DFT results

CrCuNI (R3m); rev-vdW-DF2 (remark: not the ground state); total magnetic moment per atom: 0.80 μB/atom